DFT results

## Bi2AsSe (space group R-3m), (11-20) face, d_slab = 10.2 Å
SOGGA results
density of states within about 0.2 eV of the Fermi level: 0.212 states/eV per atom

## CdNa2STe (space group P3m1), (11-20) face, d_slab = 11.4 Å
DFT-HSE06 results
electron affinity: 2.75 eV

## Sc4PdNi2Cu intermetallic (space group R-3m), neutral Cu_Sc (next to 3 Cu, 4 Ni and 1 Pd), 32-atom supercell, referenced to the pure elements
PET-OMat-S (machine-learned potential) results
formation energy: 1.12 eV

## barium yttrium oxide (BaY2O4) (space group Fd-3m)
AM05 results
volume: 17.3 Å³/atom

## Nb11W intermetallic (space group Immm)
DFT-HSE06 results
density of states within about 0.4 eV of the Fermi level: 1.103 states/eV per atom

## Ca5Ga intermetallic (space group P4/mmm), (101) face, d_slab = 10.9 Å
optB88-vdW results
remark: doubtful: it includes the strain energy of another functional's geometry
surface energy: 0.86 J/m2

## gold tin phosphide (AuSn5P4) (space group I4/mmm)
rev-vdW-DF2 results
calculated band gap: 0.00 eV

## InSbSTe2 (space group Pm), nanosheet, 1L
vdW-DF results
remark: doubtful: it includes the strain energy of another functional's geometry
formation energy: -0.19 eV/atom

## Ti3Hf3Ge2Si (space group P-62m)
DFT-r2SCAN results
density of states within about 0.2 eV of the Fermi level: 0.471 states/eV per atom

## ordered WSTe0.25Se0.75 (space group Cm)
PET-MAD-S 1.6+D3(BJ) (machine-learned potential) results
shear modulus (Hill average): 37.11 GPa
Young's modulus (Hill average): 91.49 GPa
highest zone-centre vibration of the computed cell: 421.7 cm⁻¹
energy of mixing from WSSe and WSTe in the P-6m2 structure: 1.006 meV/atom
Poisson's ratio (Hill average): 0.233

## Ge (space group P43212), Ni substituting for Ge (site 1 of 2), 1 in 48
PET-OMat-S (machine-learned potential) results
substitution energy: 1.02 eV

## ZrAu2 intermetallic, slab model of the (110) surface, thickness of about 10 Å, with substitution of the outermost Au by Ag
DFT-r2SCAN results
work function: 4.40 eV